Relaxed structures from a DFT study of a Ge vacancy near the interface of Al2O3 on Ge(001)

They can include metastable forms and reference structures, such as a clean host or a free molecule. Learned potentials proposed many of the starting structures, and made any amorphous part.

A periodic cell (Al52Ge95H4O90), relaxed in r2SCAN:
241
Lattice="11.3521 0 0 0 11.3521 0 0.9681 0.4424 29.8057" pbc="T T T"
O 8.542 8.753 0.1
Ge 4.415 4.236 0.499
Ge 5.055 10.573 0.481
Ge 2.086 1.963 0.556
Ge 7.505 1.429 0.712
Ge 10.623 4.876 0.788
Ge 1.1 6.545 0.837
Ge 7.486 7.451 0.851
Ge 9.9 9.709 0.893
Ge 3.384 0.334 1.939
Ge 6 2.947 1.948
Ge 0.343 3.045 1.98
Ge 3.11 5.752 1.99
Ge 5.883 8.808 2.041
Ge 8.877 5.871 2.144
Ge 0.27 8.483 2.104
Ge 8.811 0.075 2.218
Ge 1.792 10.127 3.257
Ge 10.319 1.556 3.429
Ge 7.365 4.423 3.402
Ge 4.496 7.27 3.374
Ge 1.8 4.326 3.524
Ge 4.668 1.621 3.551
Ge 7.397 10.02 3.603
Ge 10.222 7.248 3.669
Ge 0.405 0.134 4.825
Ge 8.835 2.989 4.814
Ge 5.961 5.872 4.825
Ge 3.115 8.696 4.818
Ge 0.358 5.774 4.931
Ge 6.011 0.141 4.956
Ge 3.204 2.976 4.989
Ge 8.835 8.666 5.066
Ge 1.764 1.513 6.34
Ge 7.457 1.577 6.298
Ge 10.25 4.372 6.285
Ge 4.6 4.485 6.341
Ge 1.747 7.265 6.32
Ge 4.554 10.059 6.301
Ge 7.364 7.209 6.355
Ge 10.353 10.116 6.355
Ge 8.876 0.164 7.726
Ge 0.322 2.969 7.709
Ge 6.019 3.008 7.702
Ge 8.845 5.801 7.713
Ge 3.193 5.93 7.808
Ge 5.925 8.639 7.771
Ge 0.419 8.675 7.842
Ge 3.17 11.433 7.786
Ge 4.617 1.554 9.113
Ge 10.269 1.575 9.133
Ge 1.724 4.425 9.117
Ge 7.443 4.387 9.114
Ge 10.258 7.216 9.148
Ge 7.399 10.096 9.098
Ge 4.48 7.414 9.368
Ge 1.923 10.012 9.384
Ge 3.123 2.942 10.507
Ge 5.998 5.824 10.491
Ge 8.796 8.651 10.524
Ge 11.693 11.505 10.548
Ge 8.814 2.952 10.584
Ge 0.347 5.838 10.604
Ge 5.95 11.437 10.579
Ge 4.206 9.803 11.378
Ge 1.912 7.463 11.645
Ge 4.576 4.394 11.832
Ge 10.27 4.344 11.945
Ge 7.354 7.213 11.945
Ge 10.243 10.103 11.882
Ge 1.711 1.533 12.004
Ge 7.411 1.522 11.99
Ge 5.728 8.676 13.145
Ge 3.122 5.831 13.154
Ge 5.927 3.009 13.309
Ge 8.833 5.78 13.329
Ge 11.688 8.719 13.254
Ge 3.154 11.316 13.266
Ge 8.925 11.48 13.406
Ge 11.564 2.866 13.476
Ge 7.254 10.07 14.502
Ge 1.806 4.353 14.602
Ge 10.212 7.332 14.628
Ge 4.612 1.426 14.659
Ge 7.445 4.316 14.745
Ge 4.439 7.205 14.68
Ge 1.63 10.131 14.825
Ge 10.116 1.601 15.093
Ge 11.749 5.896 15.809
Ge 6.408 0.453 15.946
Ge 6.239 6.064 15.951
Ge 8.51 8.576 15.966
Ge 3.092 2.785 16.062
Ge 2.758 8.358 16.127
Ge 7.864 2.458 16.384
Ge 0.573 0.433 16.554
O 7.455 7.225 16.64
O 1.475 7.068 16.818
H 11.025 5.199 16.975
O 1.747 1.906 17.062
O 9.029 9.525 17.314
H 5.905 11.47 17.337
O 6.358 3.115 17.366
O 3.555 9.114 17.453
O 3.577 3.523 17.62
O 5.753 5.841 17.685
O 8.681 2.294 18.046
O 11.737 10.958 18.054
O 6.448 9.134 18.178
Al 5.226 4.216 18.374
Al 6.577 7.332 18.529
Al 1.834 3.136 18.553
Al 0.984 6.744 18.576
Al 4.755 9.156 18.674
O 1.679 5.072 18.794
Al 8.326 9.359 18.947
Al 7.03 2.391 18.983
O 11.399 3.042 18.966
O 5.761 1.254 19.214
O 1.275 8.299 19.211
O 10.739 6.192 19.315
O 8.124 7.562 19.361
Al 11.701 9.756 19.373
Al 9.853 2.202 19.523
O 5.041 7.659 19.565
O 6.59 3.943 19.708
O 4.351 4.763 19.811
O 10.052 9.144 19.777
O 4.438 10.371 19.919
Al 11.186 4.564 20.018
O 7.694 10.633 20.03
O 2.48 2.994 20.211
Al 6.008 11.265 20.208
O 8.092 1.873 20.346
Al 2.695 4.91 20.324
Al 9.769 7.423 20.305
O 10.25 0.676 20.539
O 9.755 3.721 20.668
O 1.346 10.682 20.689
Al 5.611 4.412 21.12
O 2.95 6.554 21.084
Al 3.084 10.457 21.087
O 1.044 4.957 21.269
Al 4.516 7.48 21.259
Al 8.528 11.644 21.341
Al 11.604 0.427 21.645
Al 8.404 3.101 21.608
O 5.646 6.108 21.689
O 11.153 7.377 21.703
O 8.764 6.964 21.802
Al 2.714 2.374 21.861
Al 1.382 6.608 21.912
O 3.44 0.637 22.011
O 3.501 8.973 22.005
O 6.258 11.505 21.983
O 4.559 3.285 22.051
O 6.233 8.494 22.109
O 0.955 1.882 22.314
O 7.256 4.194 22.334
Al 7.064 6.961 22.278
O 8.815 1.649 22.57
O 8.491 10.318 22.671
Al 10.029 7.092 23.045
Al 4.902 0.586 23.057
Al 6.752 9.848 23.113
O 11.261 10.873 23.152
O 2.569 3.237 23.488
O 1.699 6.704 23.577
Al 4.292 3.447 23.803
Al 3.844 9.048 23.763
O 7.392 6.425 23.95
O 5.103 10.362 23.864
Al 0.89 2.681 24.044
Al 9.748 10.232 23.969
Al 7.109 4.567 24.097
O 10.378 5.773 24.224
O 9.995 8.44 24.177
O 4.827 1.817 24.308
Al 8.865 1.816 24.282
O 10.292 2.88 24.426
O 4.432 7.582 24.396
O 5.302 4.758 24.522
O 7.375 2.744 24.576
O 2.582 10.001 24.645
Al 1.04 10.895 24.556
Al 12.127 5.915 24.721
O 7.134 9.103 24.842
O 1.314 1.218 25.045
O 9.025 11.551 24.998
O 0.872 4.228 25.182
Al 9.936 4.388 25.392
Al 4.903 6.324 25.446
Al 7.646 7.45 25.376
O 11.22 10.049 25.591
O 8.156 4.699 25.672
Al 10.721 8.243 25.945
Al 5.174 1.459 26.054
O 12.021 6.964 26.145
O 6.578 11.717 26.184
Al 7.306 3.227 26.334
Al 6.42 9.959 26.282
O 9.047 7.625 26.418
Al 3.241 10.131 26.373
O 3.72 0.568 26.456
O 6.346 6.866 26.479
Al 2.119 1.428 26.743
O 2.766 3.083 26.664
O 3.773 5.863 26.729
Al 8.396 11.663 26.74
O 5.657 2.968 26.821
O 8.508 2.132 26.931
Al 0.912 3.827 26.962
O 10.45 4.04 27.05
O 2.753 8.495 26.98
O 4.877 9.589 26.969
O 1.697 10.966 27.239
Al 2.145 6.819 27.284
O 7.916 9.948 27.335
Al 11.27 10.556 27.448
O 11.94 2.152 27.488
Al 3.466 4.332 27.625
O 9.987 11.727 27.583
O 10.716 8.89 27.666
Al 10.144 2.26 27.774
O 1.775 5.073 27.877
Al 8.986 8.654 27.954
Al 6.408 6.814 28.291
Al 3.889 8.607 28.445
O 6.265 5.179 28.894
O 8.013 7.456 28.923
H 5.574 10.505 28.943
O 2.608 1.363 29.035
O 2.56 7.309 28.992
Al 2.143 11.042 29.01
O 5.257 7.779 29.076
H 11.008 5.022 29.226
O 11.777 10.783 29.316
O 9.63 2.586 29.446
O 3.971 3.773 29.383
O 3.304 9.916 29.463
O 7.343 0.747 29.704

A periodic cell (Al52Ge95H4O90, charge -2), relaxed in r2SCAN:
241
Lattice="11.3521 0 0 0 11.3521 0 0.9681 0.4424 29.8057" pbc="T T T"
O 8.526 8.765 0.083
Ge 2.074 1.96 0.53
Ge 4.407 4.237 0.49
Ge 5.038 10.572 0.471
Ge 7.497 1.42 0.723
Ge 10.607 4.881 0.773
Ge 1.086 6.548 0.839
Ge 7.471 7.46 0.848
Ge 9.885 9.719 0.896
Ge 3.359 0.32 1.921
Ge 5.987 2.942 1.939
Ge 0.313 3.031 1.949
Ge 3.088 5.734 1.987
Ge 5.859 8.806 2.031
Ge 8.857 5.865 2.127
Ge 0.254 8.484 2.102
Ge 8.779 0.062 2.238
Ge 1.767 10.126 3.27
Ge 10.302 1.55 3.419
Ge 7.351 4.414 3.394
Ge 4.481 7.254 3.361
Ge 4.651 1.601 3.526
Ge 1.774 4.297 3.503
Ge 7.355 10.002 3.61
Ge 10.198 7.237 3.652
Ge 0.373 0.144 4.836
Ge 8.819 2.975 4.815
Ge 5.945 5.854 4.817
Ge 3.106 8.674 4.814
Ge 0.343 5.764 4.912
Ge 5.961 0.118 4.969
Ge 3.162 2.92 4.957
Ge 8.821 8.662 5.045
Ge 7.429 1.561 6.295
Ge 4.576 4.416 6.281
Ge 10.234 4.362 6.278
Ge 7.362 7.199 6.331
Ge 1.655 7.308 6.306
Ge 4.441 10.109 6.331
Ge 10.359 10.053 6.346
Ge 1.81 1.437 6.373
Ge 8.881 0.133 7.7
Ge 0.318 2.925 7.676
Ge 5.958 2.952 7.712
Ge 3.125 5.85 7.664
Ge 8.85 5.807 7.717
Ge 5.92 8.67 7.684
Ge 0.643 8.945 7.946
Ge 2.804 11.116 7.99
Ge 4.471 1.423 8.998
Ge 10.333 7.309 9.012
Ge 10.346 1.471 9.133
Ge 1.724 4.387 9.099
Ge 7.414 4.372 9.072
Ge 4.452 7.324 9.1
Ge 7.4 10.062 9.099
Ge 2.856 8.86 10.339
Ge 0.591 11.271 10.353
Ge 3.135 2.891 10.48
Ge 8.83 2.924 10.521
Ge 11.649 5.836 10.512
Ge 5.97 5.854 10.458
Ge 8.842 8.617 10.492
Ge 5.974 11.506 10.509
Ge 4.584 4.37 11.794
Ge 4.457 10.043 11.801
Ge 10.315 10.109 11.791
Ge 1.702 1.466 11.943
Ge 10.238 4.355 11.899
Ge 7.371 7.219 11.93
Ge 1.733 7.304 11.909
Ge 7.437 1.532 11.979
Ge 3.188 5.768 13.202
Ge 5.967 3.036 13.318
Ge 8.806 5.745 13.335
Ge 5.861 8.669 13.262
Ge 11.615 8.731 13.328
Ge 8.948 11.428 13.332
Ge 11.567 2.863 13.357
Ge 3.193 11.441 13.386
Ge 1.77 4.312 14.564
Ge 7.334 10.086 14.608
Ge 4.508 7.169 14.707
Ge 10.184 7.288 14.674
Ge 4.691 1.493 14.752
Ge 7.491 4.253 14.837
Ge 1.698 10.093 14.869
Ge 10.29 1.441 14.978
Ge 11.762 5.869 15.82
Ge 6.552 0.574 15.992
Ge 3.017 2.755 16.013
Ge 6.284 6.028 15.976
Ge 8.548 8.553 16.028
Ge 2.811 8.312 16.137
Ge 8.344 2.332 16.185
Ge 0.644 0.331 16.544
O 7.474 7.2 16.701
O 1.499 7.037 16.83
H 11.07 5.15 16.995
O 1.744 1.852 17.068
O 9.084 9.479 17.386
H 6.14 11.6 17.419
O 6.2 3.294 17.517
O 3.397 3.625 17.542
O 3.56 9.109 17.471
O 5.637 5.929 17.677
O 8.735 2.432 17.947
O 11.684 10.969 18.087
Al 4.975 4.298 18.188
O 6.452 9.139 18.172
Al 6.569 7.346 18.53
Al 1.814 3.146 18.55
Al 0.995 6.742 18.593
Al 4.766 9.174 18.684
O 1.723 5.104 18.836
Al 7.004 2.48 18.893
O 11.417 3.057 18.972
Al 8.329 9.342 18.989
O 5.763 1.307 19.239
O 1.267 8.305 19.214
O 10.75 6.187 19.336
O 8.112 7.549 19.39
Al 11.688 9.756 19.394
Al 9.867 2.205 19.511
O 5.043 7.686 19.591
O 4.456 4.693 19.799
O 10.051 9.133 19.839
O 4.445 10.4 19.914
O 8.186 1.762 20.141
O 6.921 3.826 20.099
Al 11.174 4.557 20.057
O 7.672 10.597 20.061
O 2.515 2.991 20.197
Al 6.016 11.306 20.209
Al 2.756 4.887 20.334
Al 9.769 7.406 20.329
O 10.302 0.669 20.563
O 9.732 3.715 20.639
O 1.366 10.676 20.697
O 2.987 6.524 21.103
Al 3.101 10.474 21.088
Al 5.659 4.419 21.175
Al 8.564 0.329 21.287
O 1.071 4.919 21.287
Al 4.538 7.506 21.288
Al 8.168 3.203 21.352
Al 11.642 0.425 21.657
O 5.64 6.123 21.698
O 11.17 7.335 21.727
O 8.765 6.975 21.828
Al 2.714 2.399 21.873
Al 1.404 6.563 21.93
O 3.431 0.656 22.021
O 3.507 8.986 22.01
O 6.213 11.496 21.989
O 4.528 3.341 22.072
O 6.235 8.489 22.136
O 0.966 1.894 22.316
Al 7.066 6.942 22.314
O 8.609 1.754 22.448
O 7.274 4.284 22.457
O 8.499 10.367 22.659
Al 4.884 0.597 23.074
Al 10.03 7.099 23.064
Al 6.753 9.884 23.09
O 11.269 10.892 23.162
O 2.554 3.252 23.508
O 1.721 6.665 23.594
Al 4.275 3.482 23.829
Al 3.842 9.07 23.772
O 5.093 10.378 23.881
Al 0.871 2.688 24.046
O 7.379 6.465 24
Al 9.739 10.269 23.969
Al 8.801 1.87 24.152
Al 7.109 4.596 24.171
O 10.367 5.789 24.248
O 9.996 8.467 24.173
O 4.814 1.844 24.308
O 10.263 2.882 24.381
O 4.421 7.601 24.397
O 7.349 2.757 24.642
O 5.284 4.785 24.559
O 2.57 10.015 24.648
Al 1.032 10.917 24.576
Al 12.112 5.919 24.739
O 7.14 9.154 24.837
O 9.008 11.629 24.951
O 1.3 1.238 25.063
O 0.834 4.227 25.188
Al 9.928 4.373 25.386
Al 7.634 7.507 25.393
Al 4.897 6.356 25.459
O 11.196 10.075 25.591
O 8.157 4.71 25.721
Al 10.71 8.267 25.948
Al 5.163 1.489 26.054
O 12.012 6.987 26.147
O 6.567 0.401 26.175
Al 6.417 10 26.279
O 3.715 0.583 26.448
Al 7.295 3.239 26.389
O 9.04 7.665 26.424
Al 3.241 10.146 26.376
O 6.335 6.909 26.487
O 2.756 3.1 26.648
O 3.768 5.884 26.736
Al 8.393 11.713 26.711
Al 2.121 1.443 26.775
O 5.624 2.999 26.839
O 8.462 2.153 27.044
Al 0.903 3.83 26.969
O 10.439 4.026 27.048
O 2.755 8.504 26.971
O 4.876 9.606 26.956
O 1.692 10.969 27.233
Al 2.139 6.831 27.286
O 7.922 9.99 27.318
Al 11.265 10.576 27.45
O 11.942 2.164 27.517
O 9.993 11.752 27.542
Al 3.472 4.34 27.615
O 10.717 8.911 27.668
Al 10.136 2.269 27.802
O 1.77 5.084 27.861
Al 8.981 8.694 27.969
Al 6.399 6.834 28.296
Al 3.871 8.611 28.448
O 6.257 5.194 28.881
O 7.997 7.482 28.909
H 5.575 10.51 28.925
O 2.628 1.363 28.982
O 2.54 7.324 28.987
Al 2.129 11.049 29.01
O 5.24 7.791 29.076
H 11.004 5.057 29.199
O 11.762 10.812 29.314
O 3.963 3.777 29.361
O 9.666 2.564 29.488
O 3.291 9.925 29.452
O 7.338 0.742 29.702

A periodic cell (Al52Ge95H4O90, charge -1, net moment 1 μB), relaxed in r2SCAN:
241
Lattice="11.3521 0 0 0 11.3521 0 0.9681 0.4424 29.8057" pbc="T T T"
O 8.53 8.769 0.096
Ge 2.082 1.963 0.543
Ge 4.41 4.239 0.495
Ge 5.045 10.563 0.48
Ge 7.506 1.419 0.727
Ge 10.612 4.87 0.776
Ge 1.09 6.542 0.838
Ge 7.477 7.461 0.846
Ge 9.889 9.721 0.897
Ge 3.364 0.314 1.926
Ge 5.99 2.939 1.943
Ge 0.324 3.031 1.967
Ge 3.092 5.734 2
Ge 5.868 8.802 2.047
Ge 8.865 5.866 2.126
Ge 0.264 8.485 2.096
Ge 8.785 0.061 2.253
Ge 1.774 10.122 3.273
Ge 10.313 1.542 3.434
Ge 7.357 4.414 3.388
Ge 4.482 7.259 3.376
Ge 4.653 1.593 3.528
Ge 1.777 4.301 3.523
Ge 10.208 7.244 3.646
Ge 7.36 10.002 3.63
Ge 8.823 2.975 4.809
Ge 5.952 5.852 4.813
Ge 3.097 8.68 4.836
Ge 0.389 0.128 4.857
Ge 0.342 5.777 4.92
Ge 5.952 0.121 4.988
Ge 3.171 2.909 4.966
Ge 8.844 8.661 5.058
Ge 7.436 1.56 6.289
Ge 4.583 4.412 6.271
Ge 10.233 4.369 6.267
Ge 7.371 7.2 6.319
Ge 1.665 7.305 6.333
Ge 1.799 1.442 6.398
Ge 4.44 10.093 6.365
Ge 10.374 10.058 6.382
Ge 8.875 0.142 7.705
Ge 0.31 2.95 7.676
Ge 5.984 2.971 7.697
Ge 3.14 5.832 7.662
Ge 8.835 5.79 7.704
Ge 5.944 8.66 7.688
Ge 0.58 8.855 8.017
Ge 2.885 11.209 8.06
Ge 4.528 1.484 9.031
Ge 10.286 7.259 9.038
Ge 10.3 1.531 9.114
Ge 1.728 4.391 9.099
Ge 7.416 4.375 9.078
Ge 4.507 7.274 9.08
Ge 7.406 10.065 9.101
Ge 2.924 8.799 10.262
Ge 0.539 11.365 10.293
Ge 5.995 0.162 10.517
Ge 3.149 2.919 10.49
Ge 8.819 2.946 10.531
Ge 5.991 5.843 10.468
Ge 11.646 5.821 10.52
Ge 8.833 8.618 10.499
Ge 4.595 4.384 11.806
Ge 4.452 10.051 11.767
Ge 10.334 10.113 11.756
Ge 1.716 1.476 11.922
Ge 10.238 4.356 11.912
Ge 7.374 7.221 11.937
Ge 1.731 7.317 11.874
Ge 7.443 1.542 11.987
Ge 3.191 5.792 13.191
Ge 5.85 8.674 13.249
Ge 5.97 3.041 13.324
Ge 8.811 5.753 13.343
Ge 11.632 8.75 13.304
Ge 8.968 11.434 13.316
Ge 11.574 2.86 13.353
Ge 3.189 11.434 13.365
Ge 1.775 4.325 14.551
Ge 7.34 10.093 14.579
Ge 4.687 1.491 14.736
Ge 4.505 7.183 14.707
Ge 10.195 7.308 14.656
Ge 7.492 4.26 14.839
Ge 1.701 10.1 14.861
Ge 10.293 1.444 14.974
Ge 11.763 5.879 15.809
Ge 6.552 0.573 15.98
Ge 3.021 2.762 16.004
Ge 6.288 6.039 15.971
Ge 8.547 8.563 16.014
Ge 2.806 8.318 16.136
Ge 8.338 2.335 16.18
Ge 0.647 0.339 16.537
O 7.487 7.204 16.677
O 1.5 7.04 16.818
O 1.741 1.863 17.047
H 11.058 5.161 16.976
O 9.077 9.496 17.366
H 6.136 11.598 17.406
O 6.21 3.297 17.502
O 3.406 3.623 17.53
O 3.555 9.122 17.462
O 5.646 5.934 17.668
O 8.739 2.427 17.934
O 11.689 10.971 18.073
Al 4.984 4.3 18.182
O 6.446 9.136 18.154
Al 1.814 3.157 18.546
Al 6.564 7.352 18.537
Al 0.999 6.742 18.592
Al 4.762 9.178 18.677
O 1.734 5.106 18.819
Al 7.007 2.476 18.884
O 11.417 3.061 18.965
Al 8.336 9.344 18.979
O 5.774 1.288 19.2
O 1.273 8.309 19.198
O 10.753 6.187 19.327
O 8.116 7.553 19.377
Al 11.694 9.76 19.387
Al 9.87 2.202 19.51
O 5.04 7.69 19.585
O 4.459 4.697 19.789
O 10.055 9.133 19.82
O 4.443 10.403 19.908
O 8.186 1.76 20.131
O 6.913 3.818 20.091
Al 11.168 4.557 20.055
O 7.673 10.594 20.052
O 2.517 2.995 20.189
Al 6.017 11.304 20.198
Al 2.759 4.891 20.327
Al 9.772 7.409 20.325
O 10.302 0.667 20.556
O 9.728 3.715 20.632
O 1.366 10.677 20.689
O 2.986 6.527 21.095
Al 3.102 10.476 21.085
Al 5.658 4.422 21.172
Al 8.56 0.327 21.281
Al 8.164 3.201 21.346
O 1.071 4.922 21.273
Al 4.537 7.51 21.285
Al 11.641 0.425 21.652
O 5.64 6.127 21.689
O 11.169 7.337 21.72
O 8.764 6.979 21.822
Al 2.711 2.402 21.868
Al 1.404 6.564 21.925
O 3.43 0.66 22.015
O 3.507 8.989 22.007
O 6.213 11.504 21.976
O 4.522 3.347 22.066
O 6.232 8.492 22.132
O 0.963 1.896 22.308
Al 7.065 6.945 22.311
O 8.608 1.754 22.44
O 7.269 4.283 22.45
O 8.495 10.367 22.654
Al 4.885 0.604 23.066
Al 10.029 7.101 23.06
Al 6.751 9.885 23.088
O 11.268 10.89 23.157
O 2.549 3.255 23.503
O 1.72 6.665 23.589
Al 4.27 3.487 23.823
Al 3.844 9.074 23.768
O 5.095 10.384 23.875
Al 0.866 2.69 24.039
O 7.378 6.465 23.997
Al 9.736 10.269 23.961
Al 8.801 1.871 24.144
Al 7.108 4.596 24.166
O 10.367 5.792 24.246
O 9.996 8.469 24.171
O 4.812 1.849 24.303
O 10.263 2.883 24.376
O 4.421 7.607 24.402
O 7.35 2.757 24.639
O 5.283 4.787 24.556
O 2.572 10.016 24.649
Al 1.033 10.913 24.567
Al 12.113 5.92 24.736
O 7.138 9.155 24.837
O 9.009 11.63 24.947
O 1.298 1.236 25.053
O 0.832 4.228 25.189
Al 9.929 4.375 25.385
Al 7.633 7.508 25.39
Al 4.898 6.357 25.458
O 11.202 10.073 25.592
O 8.157 4.71 25.717
Al 10.713 8.267 25.946
Al 5.162 1.494 26.049
O 12.017 6.987 26.147
O 6.566 0.404 26.173
Al 6.414 10.003 26.277
O 3.714 0.586 26.446
Al 7.296 3.239 26.385
O 9.04 7.667 26.421
Al 3.241 10.148 26.376
O 6.336 6.911 26.491
O 2.757 3.099 26.646
O 3.772 5.885 26.74
Al 8.393 11.716 26.705
Al 2.115 1.443 26.752
O 5.623 3.003 26.839
O 8.459 2.154 27.05
Al 0.905 3.831 26.968
O 10.439 4.025 27.05
O 2.754 8.508 26.98
O 4.877 9.612 26.968
O 1.693 10.975 27.237
Al 2.143 6.83 27.286
O 7.919 9.994 27.318
Al 11.265 10.577 27.445
O 11.945 2.163 27.513
O 9.992 11.752 27.539
Al 3.476 4.337 27.611
O 10.715 8.913 27.67
Al 10.138 2.267 27.797
O 1.775 5.082 27.866
Al 8.978 8.697 27.957
Al 6.397 6.841 28.298
Al 3.874 8.618 28.453
O 6.264 5.202 28.898
O 7.999 7.49 28.914
H 5.587 10.497 28.934
O 2.624 1.369 29.008
O 2.548 7.321 28.993
Al 2.129 11.056 29.01
O 5.242 7.796 29.088
H 11.007 5.028 29.208
O 11.76 10.818 29.318
O 3.968 3.78 29.373
O 9.676 2.556 29.493
O 3.287 9.928 29.464
O 7.346 0.733 29.724

A periodic cell (Al52Ge95H4O90), relaxed in r2SCAN:
241
Lattice="11.3521 0 0 0 11.3521 0 0.9681 0.4424 29.8057" pbc="T T T"
O 8.533 8.776 0.108
Ge 4.413 4.242 0.495
Ge 5.052 10.558 0.485
Ge 2.09 1.968 0.552
Ge 7.515 1.421 0.726
Ge 10.617 4.864 0.774
Ge 1.093 6.538 0.834
Ge 7.483 7.464 0.843
Ge 9.894 9.726 0.896
Ge 3.369 0.311 1.927
Ge 5.995 2.94 1.945
Ge 0.334 3.036 1.98
Ge 3.097 5.739 2.006
Ge 8.871 5.868 2.123
Ge 0.273 8.488 2.09
Ge 5.879 8.803 2.061
Ge 8.79 0.064 2.263
Ge 1.781 10.122 3.271
Ge 10.323 1.54 3.443
Ge 7.363 4.417 3.383
Ge 4.485 7.264 3.385
Ge 4.657 1.591 3.528
Ge 1.783 4.311 3.537
Ge 10.215 7.253 3.639
Ge 7.367 10.008 3.649
Ge 8.827 2.978 4.805
Ge 5.957 5.854 4.811
Ge 3.093 8.69 4.849
Ge 0.404 0.121 4.869
Ge 0.339 5.789 4.927
Ge 5.946 0.13 5.004
Ge 3.182 2.907 4.971
Ge 8.864 8.658 5.072
Ge 7.443 1.562 6.286
Ge 4.591 4.411 6.265
Ge 10.234 4.375 6.26
Ge 7.375 7.205 6.313
Ge 1.796 1.448 6.412
Ge 1.683 7.303 6.351
Ge 4.436 10.085 6.39
Ge 10.391 10.069 6.409
Ge 8.87 0.149 7.71
Ge 0.308 2.967 7.674
Ge 6.005 2.987 7.686
Ge 3.153 5.819 7.665
Ge 8.822 5.78 7.692
Ge 5.956 8.658 7.694
Ge 0.519 8.772 8.062
Ge 2.96 11.302 8.101
Ge 4.578 1.535 9.072
Ge 10.276 1.566 9.098
Ge 1.732 4.394 9.101
Ge 7.42 4.378 9.086
Ge 4.537 7.248 9.067
Ge 10.244 7.214 9.077
Ge 7.409 10.068 9.104
Ge 2.939 8.778 10.194
Ge 0.521 11.403 10.237
Ge 6.011 0.163 10.532
Ge 3.157 2.942 10.505
Ge 8.817 2.955 10.539
Ge 6.001 5.842 10.476
Ge 11.646 5.805 10.534
Ge 8.823 8.622 10.513
Ge 4.436 10.053 11.739
Ge 10.353 10.116 11.729
Ge 4.603 4.397 11.819
Ge 1.728 7.332 11.848
Ge 1.726 1.47 11.901
Ge 10.237 4.352 11.925
Ge 7.373 7.222 11.948
Ge 7.449 1.549 11.995
Ge 3.193 5.816 13.183
Ge 5.834 8.676 13.238
Ge 11.579 2.849 13.347
Ge 5.973 3.045 13.329
Ge 8.813 5.757 13.35
Ge 11.641 8.762 13.29
Ge 8.986 11.441 13.305
Ge 3.186 11.428 13.353
Ge 1.78 4.331 14.534
Ge 10.203 7.318 14.644
Ge 7.344 10.099 14.552
Ge 4.687 1.488 14.726
Ge 4.5 7.194 14.711
Ge 7.491 4.265 14.841
Ge 1.701 10.104 14.857
Ge 10.297 1.446 14.973
Ge 11.762 5.881 15.8
Ge 6.555 0.57 15.973
Ge 3.026 2.768 15.996
Ge 6.291 6.046 15.968
Ge 8.544 8.569 16.001
Ge 2.798 8.32 16.137
Ge 8.332 2.338 16.177
Ge 0.651 0.347 16.532
O 7.499 7.206 16.655
O 1.501 7.036 16.807
O 1.74 1.873 17.027
H 11.052 5.159 16.96
O 9.069 9.51 17.348
H 6.133 0.258 17.404
O 6.218 3.297 17.488
O 3.415 3.623 17.519
O 3.551 9.132 17.452
O 5.656 5.937 17.661
O 8.743 2.423 17.923
O 6.44 9.132 18.138
O 11.693 10.977 18.062
Al 4.995 4.299 18.179
Al 1.815 3.166 18.544
Al 6.559 7.356 18.545
Al 1.002 6.741 18.591
Al 4.758 9.18 18.671
O 1.743 5.108 18.806
Al 7.012 2.471 18.875
O 11.417 3.063 18.958
Al 8.344 9.345 18.971
O 5.788 1.266 19.159
O 1.278 8.314 19.177
O 10.756 6.186 19.32
O 8.119 7.555 19.365
Al 11.699 9.762 19.381
Al 9.875 2.199 19.511
O 5.036 7.693 19.581
O 4.462 4.7 19.78
O 10.06 9.131 19.803
O 4.442 10.404 19.901
O 7.675 10.588 20.044
O 8.187 1.757 20.122
O 6.905 3.809 20.082
Al 11.164 4.557 20.054
O 2.52 2.997 20.18
Al 6.019 11.299 20.188
Al 2.763 4.894 20.322
Al 9.775 7.409 20.32
O 10.302 0.664 20.549
O 9.725 3.712 20.626
O 1.366 10.677 20.681
O 2.987 6.53 21.09
Al 3.102 10.479 21.081
Al 5.658 4.423 21.169
Al 8.557 0.324 21.277
Al 8.16 3.197 21.341
O 1.074 4.924 21.263
Al 4.537 7.514 21.284
Al 11.64 0.423 21.648
O 5.643 6.129 21.68
O 11.17 7.337 21.713
O 8.765 6.984 21.816
Al 2.708 2.404 21.862
Al 1.405 6.564 21.922
O 3.429 0.663 22.009
O 3.507 8.992 22.003
O 6.212 11.511 21.963
O 4.517 3.352 22.059
O 6.228 8.493 22.127
O 0.959 1.897 22.3
Al 7.065 6.948 22.308
O 8.606 1.753 22.433
O 7.263 4.279 22.443
O 8.491 10.367 22.649
Al 4.886 0.61 23.058
Al 10.031 7.103 23.056
Al 6.749 9.885 23.085
O 11.266 10.887 23.151
O 2.544 3.257 23.497
O 1.721 6.664 23.586
Al 4.266 3.491 23.817
Al 3.845 9.078 23.764
O 5.097 10.39 23.869
Al 0.862 2.691 24.032
O 7.377 6.466 23.993
Al 9.733 10.269 23.956
Al 8.801 1.871 24.138
Al 7.107 4.595 24.161
O 10.368 5.795 24.244
O 9.995 8.47 24.169
O 4.81 1.853 24.298
O 10.262 2.884 24.373
O 4.423 7.614 24.404
O 7.349 2.756 24.637
O 5.282 4.789 24.551
O 2.574 10.015 24.648
Al 1.032 10.909 24.559
Al 12.114 5.921 24.735
O 7.136 9.157 24.835
O 9.009 11.632 24.943
O 1.295 1.234 25.043
O 0.829 4.229 25.189
Al 9.932 4.376 25.383
Al 7.633 7.509 25.386
Al 4.901 6.359 25.454
O 11.206 10.072 25.592
O 8.158 4.711 25.714
Al 10.716 8.267 25.944
Al 5.159 1.5 26.043
O 12.02 6.987 26.148
O 6.563 0.409 26.172
Al 6.412 10.008 26.273
O 3.713 0.588 26.443
Al 7.295 3.241 26.382
O 9.04 7.668 26.419
Al 3.242 10.148 26.373
O 6.337 6.914 26.492
O 2.759 3.096 26.64
Al 2.111 1.442 26.73
O 3.778 5.885 26.74
Al 8.392 11.72 26.7
O 5.617 3.012 26.839
Al 0.908 3.831 26.967
O 2.757 8.51 26.987
O 4.878 9.618 26.978
O 8.454 2.156 27.058
O 10.441 4.024 27.052
O 1.694 10.978 27.24
Al 2.15 6.828 27.283
O 7.916 9.998 27.318
Al 11.265 10.58 27.437
O 11.949 2.161 27.509
O 9.992 11.755 27.536
Al 3.488 4.33 27.6
O 10.712 8.917 27.672
Al 10.14 2.267 27.791
O 1.784 5.078 27.869
Al 8.975 8.7 27.945
Al 6.395 6.848 28.297
Al 3.878 8.626 28.455
O 6.272 5.21 28.907
O 7.999 7.5 28.918
H 5.598 10.484 28.942
O 2.622 1.374 29.029
O 2.552 7.32 28.996
Al 2.129 11.061 29.009
O 5.242 7.799 29.099
H 11.009 5.008 29.21
O 11.759 10.825 29.321
O 3.977 3.78 29.381
O 9.688 2.553 29.497
O 3.284 9.932 29.474
O 7.351 0.731 29.74
